Calculated properties

Task: estimate the PBEsol on r2SCAN geometries result for substitutional Ca on the Ta site (CaTa) in tantalum mononitride (TaN) (P-62m) (most stable of the symmetry-inequivalent sites, chemical-potential limits from the pure elements or the onset of spontaneous vacancies, other compounds neglected) (remark: not checked against measurements; may not be converged with the cell's size).
Answer: solution energy of Ca under Ta-rich conditions, relative to bulk Ca 0.58 eV and solution energy of Ca under N-rich conditions, relative to bulk Ca -2.11 eV

Task: estimate the DD-PBE0 result for fluorine interstitial (F_i) in a-In-Ga-Zn-O with In:Ga:Zn = 1:2:1 (site where it relaxes to a fluoride ion in the -1 charge state, F coordinated to Ga (1.87 Å) and In (2.18 Å), Fermi level at the CBM, relative to ½F2) (remark: a learned potential made the glass; not checked against measurements; one site in one model; may include the glass's own relaxation; includes a lasting rearrangement of the glass).
Answer: formation energy of the defect in the -1 charge state -4.47 eV

Task: estimate the DD-r2SCAN result for substitutional N on the O site (NO) in hexagonal lanthana (P-3m1) (total magnetization (μB): 2 for q = +3, 1 for q = +2) (remark: one charge is never the lowest (negative U); the host also self-traps holes; such values missed their lab check).
Answer: emission FWHM at 0 K for hole capture in charge state +2 0.47 eV

Q: What does RPBE on r2SCAN geometries give for Zr diffusing by the vacancy mechanism in molybdenum disilicide (MoSi2) (I4/mmm) (occupying the Mo lattice site, associated with a missing Mo atom) (remark: not checked against measurements; may not be converged with the cell's size)?
A: The solute–vacancy binding energy (positive = attractive) is 0.09 eV.

Task: estimate the rev-vdW-DF2 result for the reaction Zr(CH3)2(Cp)* → Zr(CH3)(Cp)* + CH3* on Al-terminated D023-ZrAl3(110) (remark: this method puts whole depositions too far uphill).
Answer: surface reaction energy ΔE, each adsorbate in its own cell -0.38 eV

Task: estimate the RPBE//rev-vdW-DF2 result for the reaction chd* → cyclo[CH2CHCHCHCHCH]* + H* on Ru(0001) precovered with 1.3 cod per nm² (1.59 nm² cell, chd: 1,3-cyclohexadiene, cod: 1,5-cyclooctadiene) (remark: any barrier to entering the layer is left out).
Answer: transition-state energy referenced to the vapour-phase reactant -0.15 eV

Task: estimate the r2SCAN+rVV10 result for a bilayer of GaSe-type GaInS2 (S-Ga-In-S from the bottom) on GaSe in AbbA BccB stacking (anion positions in capital letters, lowest plane first, strained to remove the lattice mismatch) (remark: not checked against measurements).
Answer: valence band maximum with respect to the top-side vacuum level, at 0.14 of the Γ→K distance -6.296 eV, layer-projected weight of the valence band maximum (VBM) on layer 1 from the bottom 70 %, layer-projected weight of the valence band maximum (VBM) on layer 2 from the bottom 30 %, EC(Γ) − E_vac,top -4.489 eV, layer 1 character of the conduction-band minimum (bottom layer = 1) 9 % and layer 2 character of the conduction-band minimum (bottom layer = 1) 91 %

Q: What does RPBE//rev-vdW-DF2 give for the reaction CHC(O)O* → CC(O)O* + H* on Rh(100)?
A: The forward activation barrier from the adsorbed reactant is 0.67 eV.

Task: estimate the HSE result for Zn_Al defect near the interface between amorphous Al2O3 and the amorphous InGaZn4O7 beneath it (at a depth of 1.9 Å in amorphous Al2O3 from interface 2, 5-fold coordinated by O) (remark: one site in one model; involves a charge at which the stack's own anions bond to each other; not converged with the cell's size; this method missed its lab check).
Answer: effective Hubbard correlation energy U of the defect at charge 0 -0.76 eV

Q: What does HISS give for a F–vacancy defect pair (FO–VO) in alpha-aluminum oxide (net magnetization 0 μB (q = +1), 1 μB (q = 0), metastable geometry for q = +1) (remark: from an extrapolated curve; such barriers missed their lab check, and real ones can be far lower)?
A: The classical electron capture barrier at charge +1 from the configuration coordinate diagram is 0.00 eV.

Task: estimate the ωB97X-D3(BJ) result for the pre-reaction adduct of the vapor-phase abstraction Sc(N(CH3)2)3 + OH → Sc(CH3NCH2)(N(CH3)2)2 + H2O (spin multiplicity 2).
Answer: carbon–hydrogen distance for the bond that the reaction cleaves 1.10 Å, MBO(C–H) for the bond broken during the reaction 0.95, distance between the O and H atoms that become bonded in the reaction 2.88 Å and MBO(O–H) for the bond formed during the reaction 0.00

Task: estimate the G0W0@ωB97X-D3(BJ)//ωB97X-D3(BJ) result for gaseous GaMePh (name: methyl(phenyl)gallium) (remark: not checked against measurements).
Answer: binding energy of occupied level 19 counted down from the HOMO, degenerate levels counted once 26.2 eV

Q: What does PBEsol + Landauer transport give for manganese replacing aluminum at a Σ9 (221)/[1-10] symmetrical tilt grain boundary in RuAl with the CsCl structure (solute coverage of 1.25 nm⁻²) (remark: the same calculation in r2SCAN missed its lab check on pure metals' clean boundaries; the solute hardly binds there; the solute's site lies off the boundary plane; what a magnetic solute adds depends strongly on the functional; may not be converged)?
A: The excess specific resistance relative to the clean boundary is 0.1 fΩ m², the Sharvin-corrected specific resistance is 0.919 fΩ m², the mean electron reflection probability is 55.9 % and the G/A (Landauer) is 0.6078 ×10¹⁵ S/m².

Q: What does r2SCAN+rVV10 + transition-state theory with a kT/h prefactor give for a Si dangling bond back-bonded to three O atoms near the Si(001)/SiO2 interface, model 2 (2.6 Å into the amorphous SiO2 from interface 1, total charge 0, reaction: Si• + H2S → Si-SH + H) (remark: one path at one site in one model; the bonds that change differ from those named; the released atom ends up bonded, not free; not checked against measurements)?
A: The log10 of the reverse-reaction rate per second with zero-point vibrational energy correction, 125 °C is -1.3 and the log10 of the reverse-reaction rate per second with zero-point vibrational energy correction, 400 °C is 4.8.

Q: What does r2SCAN molecular dynamics give for the recoil ejection of F from the surface of Mo(110), with half a layer of O in threefold hollows (2×1), then modified (added F: 7.2 per nm²) (F atom 0.02 Å below the topmost atom, with 3 F-Mo bonds to the surface, 5.287 eV recoil along the outward surface normal, 1.12 nm² cell, 0 K, single trajectory)?
A: The force on fluorine directed back towards the surface at 7.6 fs is 2.97 eV/Å, the force on fluorine directed back towards the surface at 16.56 fs is 2.55 eV/Å, the force on fluorine directed back towards the surface at 25.85 fs is 1.82 eV/Å, the force on fluorine directed back towards the surface at 39.94 fs is 0.74 eV/Å and the force on fluorine directed back towards the surface at 56.84 fs is 0.29 eV/Å.

Q: What does DD-r2SCAN give for B on Si's site next to a vacancy of Si in zinc-blende SiGe (F-43m) (an ordered alloy, net spin 1 μB at charge -2 and 0 μB at charge -3) (remark: the spin is unsure; the same atoms are lower as another defect; the pair isn't bound at some charges)?
A: The ε(3-/2-) − Ev is 1.09 eV and the Ec − ε(3-/2-) is 0.01 eV.

Q: What does r²SCAN give for Ni3Sn4 (C2/m) (remark: not checked against measurements)?
A: The fraction of the Fermi surface area on open sheets is 90 % and the Sh,closed/SFS (area ratio, closed hole pockets to total Fermi surface) is 10 %.

Q: What does r2SCAN+rVV10 give for an unsupported (-111) nanosheet comprising 6 cationic layers of m-HfO2 (P21/c) (1 substitutional Be (Hf site, second cation layer) and 1 V_O per 44 Å² supercell, clean slab) (remark: not checked against measurements; includes a move of the O vacancy to the surface)?
A: The d_min(Be–V_O) is 4.78 Å and the average change in the vectors between bonded atoms far from any dopant is 0.03 Å.

Task: estimate the r2SCAN+rVV10 result for a Cl atom (bonded to Hf; one of 4 alike) of intact adsorbed HfCl4 on OCH3-functionalized α-cristobalite SiO2(101) (4.9 groups/nm²) (surface coverage 0.61 nm⁻²).
Answer: Cl–Hf bond length 2.38 Å and vertical distance above the highest heavy atom of the adsorbate-free surface 0.0 Å

Task: estimate the r2SCAN molecular dynamics result for the recoil ejection of HfS3 from the surface of initially clean monoclinic HfO2(-111) with 5.3 S per nm² substituted for O (Hf at z_top − 1.44 Å (z_top = highest atom), HfS3 kicked as one unit along the outward normal with its shared ligands, bonded to the surface via 3 Hf-O and 5 S-Hf, A = 1.31 nm², T = 0 K, 17.5 eV recoil, single trajectory, fragment = kicked atoms + ligands that went with them − any that came off).
Answer: backward pull on the departing fragment at 176.72 fs 2.96 eV/Å, backward pull on the departing fragment at 194.71 fs 1.25 eV/Å, backward pull on the departing fragment at 223.99 fs 0.43 eV/Å and backward pull on the departing fragment at 271.9 fs 0.36 eV/Å

Q: What does rev-vdW-DF2 give for one substitutional Ag in the first layer of Ni(111) in its ferromagnetic state?
A: The height of Ag relative to the top atomic plane of the clean surface is 0.52 Å, the Ag offset from the lattice site is 0.52 Å, the d_min(Ag–Ni) is 2.57 Å, the partial charge on Ag from Bader analysis is -0.11 e, the change in the total magnetic moment of the slab is -1.0 Bohr magnetons and the largest host-lattice atomic displacement u_max is 0.05 Å.

Q: What does ωB97M-V/SMD//B3LYP-D4 give for the first transition state in the aqueous cleavage of the Si-O bond of Si(NH2)(OH)2-OSiH3 (a cluster model of silicon oxynitride) by H2PO4⁻ (3 further explicit waters, etchant at 1 mol/L, associative path; at this point: Si-O forms and H transfer)?
A: The Si–O(leaving group) Wiberg bond index is 0.74, the IAO charge on the central Si atom is 1.89 e, the IAO atomic charge on the departing O atom is -1.01 e and the WBI of the forming Si–O bond is 0.10.

Task: estimate the r²SCAN result for an O atom (bonded to 1 Ga and 3 Zn at 1.84 to 2.11 Å) in amorphous Ga-Zn mixed oxide with a molar Ga-to-Zn ratio of 1:5 (non-defective cell, melt-quench realization 3) (remark: such values missed their lab check; a learned potential made the glass).
Answer: oxygen-17 quadrupolar coupling C_Q 2.40 MHz and ηQ 0.69

Task: estimate the r2SCAN molecular dynamics result for a recoiling Mo atom in MoS2 (2H polytype, bonded to 6 S, 150-atom cell at 0 K, at r2SCAN+rVV10's lattice, kicked along [-1 0.5 0.5 0.29], 24° from pointing at a bonded neighbour, on a line that passes 1.0 Å from the S atom 2.2 Å ahead) (remark: not checked against measurements; run without spin, though a magnetic state lies lower).
Answer: stored defect energy after relaxation (20.6 eV PKA) 8.67 eV